Simulation summary

crystal; case; theory; remark; result
aqueous cleavage of the Si-N bond of Si(SiH3)2(NH2)-NHSiH3 (a cluster model of silicon-rich nitride) by F⁻; extra explicit waters: 3, etchant: 1 M, mechanism: associative; ωB97M-V/C-PCM//B3LYP-D4; "this method missed its lab check; no saddle was found, so a constrained structure stands in for it"; ΔG(separated reactants → Si-N cleavage TS3) at 25 °C 81.3 kJ mol⁻¹
Si–Si bond cleavage in the SiGe cluster model SiF3-Si(SiH3)2GeH3 by F⁻ in aqueous solution; extra explicit waters: 3, etchant: 1 M, mechanism: associative; r²SCAN-D4/SMD//B3LYP-D4; "this method missed its lab check; the vibrations don't confirm a saddle"; Gibbs free energy of TS3 relative to separated reactants (Si–Si cleavage, 25 °C) 10.4 kJ mol⁻¹
aqueous-phase oxidation of the germanium–silicon bond in Ge(SiH3)(OH)2-SiH3 (a model cluster for SiGe) using H2O2 as the oxidant along with NH3; 1 mol dm⁻³ preassociated etchant, 3 further water molecules treated explicitly, oxidation in more than one elementary step; PBE0-D3(BJ)/SMD//B3LYP-D4; this method missed its lab check; Gibbs energy of the third transition state relative to the separated reactants (Ge-O forms, O-O breaks and H transfer, 25 °C) 52.5 kJ/mol
acid-promoted hydrolysis of the Si–C linkage in Si(OH)3–CH2Si(OH)3 (model compound for SiC or SiCO) with aqueous H3O⁺; 3 additional explicit water molecules, 1 M etchant, dissociative pathway; LC-ωPBE-D3(BJ)/SMD//B3LYP-D4; "this method missed its lab check; no saddle was found, so a constrained structure stands in for it; probably too high, as the hydronium must stay beside the bond"; Gibbs free energy change from the separate reactants to transition state 3 (forming the Si–O bond and transferring H) at 25 °C 166.1 kJ mol⁻¹
the aqueous cleavage of the Si-C bond of Si(OH)3-CH3 (a cluster model of a low-k organosilicate) by acid hydrolysis with H3O⁺; 4 further explicit waters, etchant at 1 mol/L, dissociative path; ωB97M-V/C-PCM//B3LYP-D4; "this method missed its lab check; no saddle was found, so a constrained structure stands in for it; probably too high, as the hydronium must stay beside the bond"; ΔG(separated reactants → TS3, 25 °C) for Si–O formation coupled with 2 H transfers 138.2 kJ mol⁻¹
cleavage of the Si–Si bond in the Si cluster model SiF3-Si(OH)3 by HF in water; extra explicit waters: 3, etchant: 1 M, mechanism: associative; ωB97M-V/C-PCM//B3LYP-D4; "this method missed its lab check; in ωB97M-V/SMD it lies below a neighboring minimum, so is no barrier from that side"; Gibbs energy ΔG of transition state 3 (hydrogen transfer step) with respect to infinitely separated reactants at 25 °C 68.3 kJ mol⁻¹
cleavage of the Si–Si bond in the Si cluster model Si(SiH3)(OH)2-SiH3 by HF in water; extra explicit waters: 6, etchant: 1 M, mechanism: associative; ωB97M-V/SMD//B3LYP-D4; "this method missed its lab check; in ωB97M-V/SMD it lies below a neighboring minimum, so is no barrier from that side"; Gibbs energy ΔG of transition state 3 (hydrogen transfer step) with respect to infinitely separated reactants at 25 °C 46.3 kJ mol⁻¹
H2SO5-induced Ge–Ge bond oxidation in a GeH(OH)2-GeH3 cluster modeling elemental Ge under aqueous conditions; 1 mol dm⁻³ preassociated etchant, 3 further water molecules treated explicitly, oxidation in more than one elementary step; ωB97M-V/C-PCM//B3LYP-D4; "this method missed its lab check; probably too high, as this functional overestimates saddles with a long O-O bond"; Gibbs energy of the third transition state relative to the separated reactants (2 Ge-O bonds form, Ge-Ge breaks and O-O breaks, 25 °C) 110.4 kJ/mol
the aqueous cleavage of the Ge-Se bond of GeH2(OH)-SeGeH3 (a cluster model of GeSe) by acid hydrolysis with H3O⁺; 3 further explicit waters, etchant at 1 mol/L, associative path; r²SCAN-D4/SMD//B3LYP-D4; "this method missed its lab check; in ωB97M-V/SMD it lies below a neighboring minimum, so is no barrier from that side; probably too high, as the hydronium must stay beside the bond"; Gibbs energy ΔG at 25 °C of transition state 3 (germanium–selenium bond cleavage accompanied by hydrogen transfer) referenced to infinitely separated reactants 66.8 kJ mol⁻¹
HF2⁻-induced splitting of the Si–N bond of the water-solvated silicon nitride cluster Si(NHSiH3)(OH)2-NHSiH3; extra explicit waters: 3, etchant: 1 M, mechanism: associative; r²SCAN-D4/SMD//B3LYP-D4; this method missed its lab check; ΔG(separated reactants → Si-N cleavage TS3) at 25 °C 1.0 kJ mol⁻¹
aqueous In-Sb scission with HCl as the etching species (In(OH)2(H2O)-SbH2 cluster for InSb); 3 extra explicit H2O, [preassociated etchant] = 1 M, via initial coordination of the entering group to the metal; ωB97M-V/C-PCM//B3LYP-D4; "this method missed its lab check; the vibrations don't confirm a saddle; includes the metal's uptake of water; the metal may hold too few waters"; ΔG(separated reactants → In-Sb cleavage TS3) at 25 °C -16.4 kJ mol⁻¹
F⁻-mediated scission of Si-N in SiF2-NH of ring SiF2NH(SiH2NH) (cluster model for silicon nitride) in water; extra explicit waters: 3, etchant: 1 M, mechanism: associative; ωB97M-V/SMD//B3LYP-D4; "this method missed its lab check; no saddle was found, so a constrained structure stands in for it"; ΔG(separated reactants → Si-N cleavage TS3) at 25 °C 1.1 kJ mol⁻¹
H3PO4 attack on SiF3-OH in water with cleavage of the Si-O bond; extra explicit waters: 3, etchant: 1 M, mechanism: associative; r²SCAN-D4/SMD//B3LYP-D4; "this method missed its lab check; no saddle was found, so a constrained structure stands in for it"; ΔG(separated reactants → Si-O cleavage TS3) at 25 °C 35.6 kJ mol⁻¹
reaction of SiH(OH)2-H with F⁻ in water that breaks the Si–H bond; extra explicit waters: 3, etchant: 1 M, mechanism: associative; r²SCAN-D4/SMD//B3LYP-D4; "this method missed its lab check; in ωB97M-V/SMD it lies below a neighboring minimum, so is no barrier from that side"; Gibbs energy ΔG of transition state 3 (hydrogen transfer step) with respect to infinitely separated reactants at 25 °C 25.3 kJ mol⁻¹
aqueous cleavage of the Ti-N bond of Ti(OH)3-NHTi(OH)3 (a cluster model of the oxidised surface of a nitride of Ti) by HF2⁻ with NH4⁺; 3 extra explicit H2O, [preassociated etchant] = 1 M, via initial coordination of the entering group to the metal; LC-ωPBE-D3(BJ)/SMD//B3LYP-D4; "this method missed its lab check; no saddle was found, so a constrained structure stands in for it; includes the metal's uptake of water; the metal may hold too few waters; forms with a further bridge, which can be much lower, were left out"; ΔG(separated reactants → Ti-N cleavage TS3) at 25 °C -53.5 kJ mol⁻¹
scission of the Si–O bond of Si(CH2CH2CF3)(OH)2-OSiH3, a cluster model of a low-κ film or a silane monolayer, by HF together with H3O⁺ in water; 3 additional explicit water molecules, 1 M preassociated etchant, associative pathway; ωB97M-V/C-PCM//B3LYP-D4; "this method missed its lab check; in ωB97M-V/SMD it lies below a neighboring minimum, so is no barrier from that side"; Gibbs energy ΔG of transition state 3 (hydrogen transfer step) with respect to infinitely separated reactants at 25 °C 42.8 kJ mol⁻¹